Simulation summary

crystal, symmetry, method, net magnetization [μB/atom]
antimony chloride oxide (SbOCl), Pnma, r²SCAN+D4, 0.00